First-principles data

Q: What does PBEsol give for Ti-substituted ZrO$_{2}$ with the tetragonal P42/nmc structure and an Ti cation fraction of 6.25% (epitaxially strained to the (001) plane of the polar phase at -2% biaxial strain, in its own lowest-energy orientation, single Zr$_{30}$Ti$_{2}$O$_{64}$ SQS) (remark: the same calculation in r2SCAN+rVV10 missed its lab check)?
A: The energy relative to the polar Pca21 film is 11.6 meV per formula unit.

Task: estimate the r2SCAN result for polar orthorhombic (Pca21) ZrO2 with In on 6.25% of the cation sites and compensating vacancies on 1.56% of the O sites ((111) film at 0% biaxial strain, one quasi-random Zr30In2O63 cell, single domain, axis 1 the long one and 3 along the polarization as counted from fluorite) (remark: not checked against measurements).
Answer: elastic constant C44 80 GPa, elastic constant C55 74 GPa and elastic constant C66 106 GPa

Q: What does ωB97X-D3(BJ) give for gaseous FeI3 (name: iron triiodide)?
A: The zero-point energy is 0.061 eV.

Task: estimate the CCSD(T)//ωB97X-D3(BJ) result for electron-impact ion-pair formation from gas-phase WF$_{3}$Cl$_{3}$ giving WF$_{2}$Cl$_{3}$⁺ and F⁻ (remark: not checked against measurements; some of this molecule's thresholds have a large triples correction).
Answer: thermochemical threshold energy at 0 K 9.39 eV

Task: estimate the r2SCAN result for the (110) surface of Nb (Im-3m) (16.4 Å slab, relaxed in the 1×1 cell, cut between atomic planes 2.34 Å apart, for the outermost Nb atom).
Answer: outward displacement from the bulk site -0.10 Å, lateral displacement from the bulk site 0.00 Å, Bader charge -0.11 e and shortest Nb-Nb distance 2.782 Å

Task: estimate the B2GP-PLYP-D3(BJ)//ωB97X-D3(BJ) result for the gas-phase ion-pair formation e⁻ + Ru(CO)(PMe3) → Ru(PMe3)⁻ + CO⁺ + e⁻ (remark: not checked against measurements; a ground state's spin is unsure).
Answer: thermochemical threshold energy at 0 K 16.36 eV

Task: estimate the RPBE//rev-vdW-DF2 result for Ru(10$\bar{1}$1) with adsorbed cyclo-C(CHCH$_{3}$)CHCHCHCH (remark: the same calculation in rev-vdW-DF2 missed its lab check on binding energies).
Answer: harmonic free energy of adsorption at 10 Pa (200 °C) -0.51 eV, harmonic free energy of adsorption at 10 Pa (300 °C) -0.21 eV and harmonic free energy of adsorption at 10 Pa (400 °C) 0.10 eV

Task: estimate the r2SCAN+rVV10 result for In on Ge's site in alpha-GeTe (R3m).
Answer: Bader charge of the In atom (defect charge 0) 0.65 e and Bader charge of the In atom (defect charge -1) 0.52 e